First-principles data

compound	symmetry	system	functional	remark	result
tetragonal Ni$_{3}$CuAl$_{2}$	P4/mmm, no. 123	-	MACE-MPA-0 (machine-learned potential)	-	lowest zone-center optical phonon frequency (negative if imaginary) 129.0 cm⁻¹
Zr4AuInN2	P-6m2	-	r2SCAN+SOC	-	average DOS within approximately ±0.2 eV of the Fermi level 0.408 states/eV per atom
triclinic VNIBr$_{3}$	P-1, no. 2	-	LDA	doubtful	m$_{e}$* 3.55 m0
tetragonal Ni$_{3}$Sn	I4/mmm, no. 139	-	AM05	-	(ρλ)_ab 12.42 10⁻¹⁶ Ω m²; ρλ product along [001] 6.039 10⁻¹⁶ Ω m²; energy relative to the Pm-3m phase 21.37 meV atom⁻¹
AgTaWMo	Cmm2	-	SG4	-	average DOS within approximately ±0.2 eV of the Fermi level 0.773 states/eV per atom; avg. Fermi velocity v$_{F}$ 4.544 10⁵ m/s; Drude ħω_p (rms average over x, y and z) 6.064 eV; ρ$_{0λ}$ averaged over transport directions 7.937 10⁻¹⁶ Ω m²
tetragonal MgAu$_{2}$SiSe$_{4}$	I-42m, no. 121	-	PET-OMAD-S (machine-learned potential)	-	volume per atom 24.3 Å³ per atom
Ni3Ga2In	P4/mmm	-	PET-OMat-S (machine-learned potential)	-	max. Γ phonon freq. (computed cell) 237.0 cm⁻¹
cubic beryllium peroxide	Pa-3, no. 205	ε$_{biax}$ = +2% in the (001) plane	AM05	-	E$_{strained}$ − E$_{unstrained}$ 5.391 meV atom⁻¹; direction-averaged in-plane stress σ$_{ip}$ (positive for tension) 6.838 GPa
VMo5Ni2	P-4m2	-	r2SCAN	-	volume per atom 14.0 Å³ per atom
cubic VW	Fd-3m, no. 227	ε$_{biax}$ = -0.75% in the (111) plane	r2SCAN+SOC	-	average DOS within approximately ±0.2 eV of the Fermi level 0.907 states/eV per atom; avg. Fermi velocity v$_{F}$ 4.964 10⁵ m/s; E$_{strained}$ − E$_{unstrained}$ 1.362 meV atom⁻¹; direction-averaged in-plane stress σ$_{ip}$ (positive for tension) -1.987 GPa
Al2NP	P-4m2	-	PBEsol+D4	-	lowest zone-center optical phonon frequency (negative if imaginary) 105.9 cm⁻¹; ⟨ε$_{∞}$⟩ 7.556; orientationally averaged refractive index in the long-wavelength limit 2.749; n$_{e}$ − n$_{o}$ 0.110
orthorhombic ordered GeS$_{1.5}$Te$_{0.5}$	Pmn2$_{1}$, no. 31	constrained to the Sn$_{2}$S$_{3}$Te lattice	HSE06	-	computed bandgap energy 0.00 eV